First-principles data

We ran PBE+U on monoclinic TlFeF₄ (#15) and found that its formation energy is -2.50 eV per atom.
We ran r2SCAN+rVV10 on hexagonal ZrVN₂ (#187) and found that its formation energy is -1.49 eV per atom.
When monoclinic MnFe₂Ni₃ (#10) is calculated with PBE, the formation energy is -0.03 eV per atom.
We ran SevenNet-0 (machine-learned potential) on tetragonal CsRbSn₂Br₆ (#123) and found that its formation energy is -1.33 eV per atom.
We ran rSCAN on Li2SnWSe6 (R3) (remark: doubtful: it includes the strain energy of another functional's geometry) and found that its formation energy is -0.60 eV per atom.
When rhombohedral W₃Mo₄ (#160) is calculated with PBEsol, the formation energy is 0.40 eV per atom.
When orthorhombic Hf₂MnGa₃ (#57) is calculated with PBE, the formation energy is -0.27 eV per atom.
We ran PBE on monoclinic FeCo₂NiB₂ (#8) (remark: doubtful: it includes the strain energy of another functional's geometry) and found that its formation energy is -0.22 eV per atom.